DFT results

ScAuAl2 (P4/mmm) / DFT-r2SCAN / field gradient Vzz (Sc) 0.38 ×10²¹ V/m² / field gradient's asymmetry (Sc) 0.00 / quadrupole coupling size (Sc) 2.04 MHz / highest NQR line (Sc) 0.437 MHz / field gradient Vzz (Al) 1.86 ×10²¹ V/m² / field gradient's asymmetry (Al) 0.89
PtSrS3 (Pnma) / DFT-r2SCAN / field gradient Vzz (Sr) -5.14 ×10²¹ V/m² / field gradient's asymmetry (Sr) 0.86 / quadrupole coupling size (Sr) 37.9 MHz / highest NQR line (Sr) 5.92 MHz